We ran LAK on r2SCAN geometries on an O atom (bonded to 2 In and 2 Ga; 2.85 Å from the defect) at an O vacancy holding one H (charge +1; as H on metal; the missing O was bonded to 2 In and 1 Zn; nearest metals In at 2.1 Å, In at 2.1 Å, Zn at 2.7 Å, Zn at 3.6 Å and Zn at 3.6 Å) in underdense amorphous InGaZnO4 of density 5.53 g/cm³ (remark: such values missed their lab check; a learned potential made the glass; the sign means little, as η is near 1) and found that its ¹⁷O quadrupolar coupling constant C_Q is 2.43 MHz.
When an O atom (bonded to 3 In and 1 Zn; to 3 In without the defect; 3.37 Å from the defect) at interstitial H (charge -1; as a hydroxyl; nearest metals In at 2.5 Å, In at 2.7 Å, Zn at 2.7 Å, In at 2.8 Å and Ga at 3.0 Å) in amorphous In-Ga-Zn oxide (In:Ga:Zn = 2:1:1) is calculated with LAK on r2SCAN geometries (remark: such values missed their lab check; a learned potential made the glass; metals trap two of the electrons, and in HSE06 such forms are almost never as stable as charge +1; includes a lasting rearrangement of the glass), the ¹⁷O quadrupolar coupling constant C_Q is -2.37 MHz.
We ran LAK on r2SCAN geometries on an O atom (bonded to 4 Zn; 3.10 Å from the defect) at an O vacancy holding one H (charge +1; as H on metal; the missing O was bonded to 1 In and 3 Zn; nearest metals Zn at 1.9 Å, Zn at 1.9 Å, Zn at 2.5 Å, In at 2.7 Å and In at 3.3 Å) in indium zinc oxide (amorphous, 1 In per 3 Zn) (remark: such values missed their lab check; a learned potential made the glass; the structure isn't a minimum in HSE06) and found that its ¹⁷O quadrupolar coupling constant C_Q is 1.40 MHz.
When an O atom (bonded to 3 In and 1 Zn; 2.88 Å from the defect) at an O vacancy holding one H (charge +1; as H on metal; the missing O was bonded to 2 In and 2 Ga; nearest metals Ga at 1.8 Å, Ga at 2.1 Å, In at 2.5 Å, In at 2.5 Å and Zn at 3.2 Å) in amorphous indium gallium zinc oxide with an atomic ratio of In:Ga:Zn = 4:2:3 is calculated with HSE06 on r2SCAN geometries (remark: such values missed their lab check; a learned potential made the glass), the ¹⁷O quadrupolar coupling constant C_Q is -2.16 MHz.
We ran r2SCAN meta-GGA on an O atom (bonded to 2 Ga and 1 Zn; 2.87 Å from the defect) at an O vacancy holding one H (charge -1; as H on metal; the missing O was bonded to 1 In, 2 Ga and 1 Zn; nearest metals Zn at 1.8 Å, In at 2.2 Å, Ga at 2.4 Å, Ga at 3.1 Å and Zn at 3.4 Å) in amorphous indium gallium zinc oxide with an atomic ratio of In:Ga:Zn = 1:2:1 (remark: such values missed their lab check; a learned potential made the glass; it may ionize in a larger cell; metals trap two of the electrons, and in HSE06 such forms are almost never as stable as charge +1) and found that its ¹⁷O quadrupolar coupling constant C_Q is 5.38 MHz and its asymmetry parameter η of the electric field gradient tensor is 0.42.
We ran LAK on r2SCAN geometries on an O atom (bonded to 1 In, 1 Ga and 1 Zn; 3.17 Å from the defect) at an O vacancy (charge +2; the missing O was bonded to 3 In and 1 Zn; nearest metals In at 2.4 Å, In at 2.5 Å, In at 2.6 Å, Zn at 2.8 Å and In at 3.5 Å) in amorphous indium gallium zinc oxide with an atomic ratio of In:Ga:Zn = 3:1:2 (remark: such values missed their lab check; a learned potential made the glass) and found that its ¹⁷O quadrupolar coupling constant C_Q is -3.30 MHz.
We ran LAK on r2SCAN geometries on an O atom (bonded to 2 In and 1 Zn; to 2 In and 2 Zn without the defect; 3.03 Å from the defect) at an O vacancy holding one H (charge +1; as H on metal; the missing O was bonded to 1 In and 3 Zn; nearest metals Zn at 1.9 Å, Zn at 2.0 Å, Zn at 2.2 Å, In at 2.4 Å and Zn at 3.0 Å) in indium zinc oxide (amorphous, 1 In per 1 Zn) (remark: such values missed their lab check; a learned potential made the glass) and found that its ¹⁷O quadrupolar coupling constant C_Q is 3.48 MHz.
When an O atom (bonded to 2 In and 2 Zn; 3.08 Å from the defect) at an O vacancy holding one H (charge +1; as H on metal; the missing O was bonded to 2 In, 1 Ga and 1 Zn; nearest metals Ga at 2.0 Å, In at 2.3 Å, In at 2.5 Å, Zn at 2.5 Å and In at 3.4 Å) in amorphous indium gallium zinc oxide with an atomic ratio of In:Ga:Zn = 5:1:3 is calculated with HSE06 on r2SCAN geometries (remark: such values missed their lab check; a learned potential made the glass), the ¹⁷O quadrupolar coupling constant C_Q is 2.50 MHz.